Calculated properties

Compound, System, Functional, Remark, Vacuum level step across the film (positive-polarization side minus negative-polarization side) [eV]
"free-standing ZrO2 slab (parent phase: polar orthorhombic Pca21, orientation: (101), cation layers: 7)", "bare slab, polar direction along c", r2SCAN on r2SCAN+rVV10 geometries, not checked against measurements; it may have no barrier to the lower form; only metastable, -1.80
"free-standing Hf0.5Zr0.5O2 slab (parent phase: polar orthorhombic Pca21, orientation: (100), cation layers: 6)", "c as the polar axis, Hf layers alternating with Zr layers, each surface carrying 2 adsorbed NH3 per 26 Å²", LDA on r2SCAN+rVV10 geometries, not checked against measurements; sensitive to the arrangement of H, -0.28